When the band of the Si-O stretch of O bonded to Hf and Si (one mode per cell) at the reacting site after the step O-H* + SiMe2(NMe2)2 → O-SiMe2(NMe2)* + HNMe2 on hydroxylated (-111) face of monoclinic-phase HfO$_{2}$ with singly coordinated OH at 2.3 nm⁻² and bridging OH at 2.3 nm⁻² (slab model with a cell area of 1.3 nm²) is calculated with PBEsol (remark: such values missed their lab check in r2SCAN+rVV10; the product may have lower forms), the harmonic wavenumber is 922 cm-1.

When an extra La atom in amorphous SiOₓ with x = 1.5 (q = +1, mean over supercells) is calculated with DD-PBE0 on r²SCAN geometries (remark: not checked against measurements; the glass is a bond-switching model; may be too low, as a lower state was found), the barrier to migrate 10 Å from its lowest site is 2.15 eV.

When the reaction 2 N(surface) + 3/2 O2(g) → 3 O(surface) + N2(g) on initially adsorbate-free (10-10) face of β-Si$_{3}$N$_{4}$ following replacement of nitrogen by oxygen (2 N out and 3 O in per event, 0.8 events/nm²) (in-plane supercell area: 1.32 nm2) is calculated with HSE06//r²SCAN+rVV10 (remark: not checked against measurements; a rebuilt layer, which a real surface needn't reach), the mean reaction energy (from zero up to this coverage) is -12.61 eV.

We ran r²SCAN on Al on Zn's site in InGaZnO4 (space group P2/m) (Ga and Zn ordered in rows, charge +1, Cs symmetry) and found that its mean distance from Al to 4 O neighbours (for the defect's Al) is 1.814 Å and its net spin moment is 0 μB.

We ran RPBE + dilute-defect thermodynamics with r²SCAN vibrations on Zr vacancy in Al3Zr (space group Pm-3m) (remark: the same calculation in r2SCAN missed its lab check on diffusion in compounds) and found that its log10 of the equilibrium concentration per lattice site at 400 °C (stoichiometric crystal) is -4.7, its log10 of the equilibrium concentration per lattice site at 400 °C (0.2 at.% excess Al) is -2.6 and its log10 of the equilibrium concentration per lattice site at 400 °C (0.2 at.% excess Zr) is -6.7.

We ran r²SCAN on the Σ19 (116)[1-10] symmetric tilt grain boundary in diamond-cubic Si (remark: a lower structure may exist; may depend on the cell's size) and found that its shortest Si-Si distance is 2.29 Å.

When purple plague (AuAl$_{2}$) (space group Fm-3m, no. 225) (cubic fluorite, shear plane (001), shear direction [100], all other σ$_{ij}$ = 0) is calculated with r²SCAN, the strain normal to the plane (at 1.4% shear strain) is 0.0 %, the strain normal to the plane (at 3.5% shear strain) is -0.2 %, the strain normal to the plane (at 7% shear strain) is -0.6 %, the strain normal to the plane (at 10.5% shear strain) is -1.7 % and the strain normal to the plane (at 14% shear strain) is -2.6 %.

When an Ir-for-Si substitution in alpha-quartz silica (q = 0, S = 3/2, approximately C1 symmetry) is calculated with r²SCAN on HSE06 geometries, the net spin on all the Ir atoms is 1.83 electrons, the net spin on all the O atoms is 1.13 electrons and the net spin on all the Si atoms is 0.04 electrons.

When the etch step (*NH)(*O)SiF2 + HCl(g) → (*O)SiClF2···*NH2 (HCl adding across the Si-N back bond; once the site has reacted with 1 HF) on amorphous Si$_{2}$N$_{2}$O terminated with 1.7 NH$_{2}$, 3.4 OH and 3.4 NH groups per nm² (Si site with initial bond lengths Si–F 1.58 and 1.60 Å, Si–O 1.62 Å, Si–N 1.68 Å, 1.18 nm² cell) is calculated with r²SCAN+rVV10 (remark: one patch of a glass that a learned potential made; one site of one small amorphous model; the surface is metastable, as it has a lower form), the computed gap of the thin slab with its surface states (before the step) is 4.40 eV.

We ran r²SCAN+rVV10 + harmonic transition-state theory on rescaled r²SCAN geometries and vibrations on migration of the Cl interstitial in copper (Cu) (space group Fm-3m, no. 225) (p(HCl) = p(H$_{2}$) = 1 bar, assuming a dilute solution and no compound formation) (remark: not checked against measurements; the small cell strains the interstitial, raising its energy; the small cell strains the saddle, raising its energy) and found that its log10 of the permeability in atoms/(m s) (100 °C) is -56.1, its log10 of the permeability in atoms/(m s) (400 °C) is -23.4 and its log10 of the permeability in atoms/(m s) (800 °C) is -8.1.

When the Al vacancy on Ca-terminated C15 Al2Ca(311) (ideal cut, lowest-energy termination) is calculated with PBEsol (remark: the same calculation in r2SCAN missed its lab check on pure metals' adatoms; this ideal face wouldn't be stable in equilibrium), the migration barrier (along [0-11]) is 0.91 eV and the activation energy of diffusion, formation plus migration (along [0-11], stoichiometric crystal at 300 °C) is 1.15 eV.

We ran rev-vdW-DF2 on the elementary step cyclo[CH$_{2}$CH$_{2}$CH$_{2}$CH$_{2}$CH$_{2}$]* → cyclo[CH$_{2}$CH$_{2}$CH$_{2}$CH$_{2}$CH]* + H* on the Ru(10-15) surface and found that its C-H distance in the transition state (breaking bond) is 1.42 Å, its magnitude of the transition state's imaginary frequency (rigid slab) is 636 cm-1, its net Bader charge on the adsorbate in the transition state is 0.00 e and its zero-point correction to the forward barrier is -0.16 eV.